an N vacancy with added 2 H near the interface of SiO2 on the polar faces of GaN (1.3 Å into the GaN from interface 1, the Ga face, (0001), of GaN against SiO2) was studied in HSE (remark: one site in one model; the defect moves or rebonds away from this site; includes a wider rearrangement of the stack; an unsure charge correction; the passivant doesn't stay bonded at the defect; its depth differs with its charge; not checked against measurements), where its binding energy (positive if bound) relative to 2 separate atoms of interstitial H 4.8 Å into the GaN (Fermi level at the VBM of GaN) equals 0.73 eV.